Calculated properties

[r²SCAN] BiCuO2 (space group Immm, No. 71) (remark: has imaginary modes): phonon ω_min (imaginary modes negative) = -42 1/cm, frequency of the highest phonon mode = 693 1/cm, highest longitudinal-optic mode frequency at the Brillouin zone centre = 693 1/cm
[r2SCAN+rVV10 and r2SCAN] AgGaSnTe4 (space group I-4, No. 82) (remark: signs depend on the cell's orientation): piezoelectric constant d14 = 3.5 pC/N, piezoelectric constant d15 = 4.2 pC/N, piezoelectric constant d31 = 6.5 pC/N, piezoelectric constant d36 = 10.4 pC/N